Computed values

| crystal | space group | theory | result |
|---|---|---|---|
| La10ZnAgPb6 | P-31m | SevenNet-0 (machine-learned potential) | arithmetic mean of the Voigt and Reuss shear moduli 9.06 GPa; Hill Young's modulus E_H 25.39 GPa; Γ-point frequency of the computational cell's topmost phonon branch 100.9 1/cm; Poisson's ratio (Voigt–Reuss–Hill average) 0.402; polycrystalline P-wave velocity 2.637 km/s; transverse elastic wave velocity in the polycrystal 1.068 km/s |
| SnSeO5 | C2/c | DFT (r2SCAN) | arithmetic mean of the Voigt and Reuss shear moduli 28.94 GPa; Hill Young's modulus E_H 74.78 GPa; Poisson's ratio (Voigt–Reuss–Hill average) 0.292; polycrystalline P-wave velocity 4.637 km/s; transverse elastic wave velocity in the polycrystal 2.513 km/s; Debye temperature from elastic wave velocities 343.4 K |